DFT results

## In1 N4 Sc1 Y2 (Cmmm)
DFT-r2SCAN results
E_f: -1.46 eV/atom